DFT results

rev-vdW-DF2 predicts that the band of the twist of CH2 bonded to C and Ga (mixed with the rock of CH3 bonded to C; the lower in wavenumber of 2 such; one mode per cell) at the reacting site after the step O-H* + GaEt3 → O-GaEt2* + C2H6 on hydroxylated monoclinic HfO2(-111), with 2.3 terminal OH and 2.3 bridging OH per nm² (1.3 nm² cell) (remark: such values missed their lab check in r2SCAN+rVV10; the product may have lower forms) has a harmonic wavenumber of 1181 cm-1.
r2SCAN gives a complex of substitutional Si on the Ga site and a vacancy on the Ga sublattice (Si_Ga–V_Ga) in GaN (charge 0, C1 symmetry, local vibrational mode: the 4th highest of 7) (remark: the ground state's spin is unsure; may lie within the host's longitudinal optical band) a harmonic wavenumber of 751 cm-1.